Q: What does r²SCAN give for an excess Ni atom in non-crystalline HfAl2O5 (q = -1, average of the lowest-energy sites of the cells) (remark: a learned potential made the glass)?
A: The Bader charge on the Ni atom is -0.28 e and the N↑ − N↓ is 1 Bohr magnetons.